GLLB-SC run on RhC6N6H3 [P-31m], +1.2% biaxial strain in the (0001) plane finished: theoretical minimum vertical band gap = 7.540 eV